## Zr monomer at an A step (square microfacet) on Pt(111)
transition-state theory on PBEsol results
remark: the same calculation in r2SCAN+rVV10 missed its lab check on barriers; the adatom is metastable, as it's lower once it enters or rearranges the surface
rate per path of descending the step by a hop (25 °C): 7.6e-05 s⁻¹
rate per path of descending the step by a hop (100 °C): 0.16 s⁻¹
rate per path of descending the step by a hop (250 °C): 950 s⁻¹
rate per path of descending the step by a hop (400 °C): 120000 s⁻¹

## Ir/Zr(0001) (single adatom, B step, triangular microfacet)
transition-state theory on RPBE with PBEsol's prefactor results
remark: the same calculation in r2SCAN+rVV10 missed its lab check on barriers; the program warned about an electronic state; the slab's magnetism may be an artefact
rate per path of descending the step by a hop (25 °C): 1.2e-18 s⁻¹
rate per path of descending the step by a hop (100 °C): 1.5e-12 s⁻¹
rate per path of descending the step by a hop (250 °C): 1.3e-05 s⁻¹
rate per path of descending the step by a hop (400 °C): 0.088 s⁻¹

## In monomer at an A step (square microfacet) on Rh(111)
transition-state theory on PBEsol results
remark: the same calculation in r2SCAN+rVV10 missed its lab check on barriers
rate per path of descending the step by a hop (25 °C): 7.4e+06 s⁻¹
rate per path of descending the step by a hop (100 °C): 8.1e+07 s⁻¹
rate per path of descending the step by a hop (250 °C): 1.2e+09 s⁻¹
rate per path of descending the step by a hop (400 °C): 5.6e+09 s⁻¹

## lone Fe adatom at a step of Ni(100) whose edge runs along a close-packed row
transition-state theory on RPBE results
remark: the same calculation in r2SCAN+rVV10 missed its lab check on barriers
rate per path of descending the step by a hop (25 °C): 6.4e-06 s⁻¹
rate per path of descending the step by a hop (100 °C): 0.024 s⁻¹
rate per path of descending the step by a hop (250 °C): 280 s⁻¹
rate per path of descending the step by a hop (400 °C): 50000 s⁻¹

## Sn/Cu(111) (single adatom, B step, triangular microfacet)
transition-state theory on PBEsol with r²SCAN+rVV10's prefactor results
remark: the same calculation in r2SCAN+rVV10 missed its lab check on barriers
rate per path of descending the step by a hop (25 °C): 330 s⁻¹
rate per path of descending the step by a hop (100 °C): 27000 s⁻¹
rate per path of descending the step by a hop (250 °C): 4.1e+06 s⁻¹
rate per path of descending the step by a hop (400 °C): 6.6e+07 s⁻¹

## a single Al adatom at an A step (with a square microfacet), with Bi in every second site of its edge, of Al(111)
transition-state theory on r²SCAN+rVV10 results
remark: this method missed its lab check on barriers; the adatom is metastable, as it's lower once it enters or rearranges the surface; the added element's arrangement is assumed
rate per path of descending the step by a hop (25 °C): 1000 s⁻¹
rate per path of descending the step by a hop (100 °C): 100000 s⁻¹
rate per path of descending the step by a hop (250 °C): 2e+07 s⁻¹
rate per path of descending the step by a hop (400 °C): 3.8e+08 s⁻¹

## Ni/Ag(111) (single adatom, B step, triangular microfacet)
transition-state theory on RPBE with r²SCAN+rVV10's prefactor results
remark: the same calculation in r2SCAN+rVV10 missed its lab check on barriers
rate per path of descending the step by a hop (25 °C): 160000 s⁻¹
rate per path of descending the step by a hop (100 °C): 4.3e+06 s⁻¹
rate per path of descending the step by a hop (250 °C): 1.9e+08 s⁻¹
rate per path of descending the step by a hop (400 °C): 1.5e+09 s⁻¹

## Ta monomer at an A step (square microfacet) on Re(0001)
transition-state theory on PBEsol with r²SCAN+rVV10's prefactor results
remark: the same calculation in r2SCAN+rVV10 missed its lab check on barriers
rate per path of descending the step by a hop (25 °C): 2.2e-07 s⁻¹
rate per path of descending the step by a hop (100 °C): 0.0014 s⁻¹
rate per path of descending the step by a hop (250 °C): 32 s⁻¹
rate per path of descending the step by a hop (400 °C): 8400 s⁻¹

## Ni/Au(111) (single adatom, B step, triangular microfacet)
transition-state theory on PBEsol with r²SCAN+rVV10's prefactor results
remark: the same calculation in r2SCAN+rVV10 missed its lab check on barriers; the adatom is metastable, as it's lower once it enters or rearranges the surface
rate per path of descending the step by a hop (25 °C): 81 s⁻¹
rate per path of descending the step by a hop (100 °C): 11000 s⁻¹
rate per path of descending the step by a hop (250 °C): 2.9e+06 s⁻¹
rate per path of descending the step by a hop (400 °C): 6.6e+07 s⁻¹

## a single Sn adatom at an A step (with a square microfacet) of Ru(0001)
transition-state theory on RPBE with PBEsol's prefactor results
remark: the same calculation in r2SCAN+rVV10 missed its lab check on barriers
rate per path of descending the step by a hop (25 °C): 6.5e+07 s⁻¹
rate per path of descending the step by a hop (100 °C): 4.6e+08 s⁻¹
rate per path of descending the step by a hop (250 °C): 4.3e+09 s⁻¹
rate per path of descending the step by a hop (400 °C): 1.5e+10 s⁻¹

## a single Ti adatom at an A step (with a square microfacet) of Os(0001)
transition-state theory on r²SCAN+rVV10 results
remark: this method missed its lab check on barriers; the program warned about an electronic state
rate per path of descending the step by a hop (25 °C): 3.7 s⁻¹
rate per path of descending the step by a hop (100 °C): 970 s⁻¹
rate per path of descending the step by a hop (250 °C): 560000 s⁻¹
rate per path of descending the step by a hop (400 °C): 1.9e+07 s⁻¹

## lone Mo adatom at a step of Nb(110) whose edge runs along a close-packed row
transition-state theory on r²SCAN+rVV10 with PBEsol's prefactor results
remark: this method missed its lab check on barriers; the adatom is metastable, as it's lower once it enters or rearranges the surface; the slab's magnetism may be an artefact
rate per path of descending the step by a hop (25 °C): 2.3e-16 s⁻¹
rate per path of descending the step by a hop (100 °C): 9.5e-11 s⁻¹
rate per path of descending the step by a hop (250 °C): 0.00024 s⁻¹
rate per path of descending the step by a hop (400 °C): 0.85 s⁻¹